{"formula": "Sr₂ZrSnO₆", "sg": "I4/m", "case": "-1.6% uniaxial strain along [001]", "xc": "MACE-MPA-0 (machine-learned potential)", "strain energy Es [meV per atom]": 2.984, "uniaxial stress (tension positive) [GPa]": -4.349}
{"formula": "B2 nickel monoaluminide", "sg": "Pm3̄m", "case": "at 3 GPa", "xc": "GGA-PBEsol", "DOS within ~0.2 eV of EF [states/eV per atom]": 0.406, "⟨vF⟩ [10⁵ m/s]": 7.096}